Computed values

When polar orthorhombic (Pca21) ZrO2 with Ga on 3.12% of the cation sites and V on 3.12% of the cation sites (stress-free, one quasi-random Zr30GaVO64 cell) is calculated with r2SCAN+rVV10, the mean Born effective charge of Ga is 3.66 e, the mean Born effective charge of Zr is 5.39 e, the mean Born effective charge of V is 5.69 e and the mean Born effective charge of O is -2.67 e.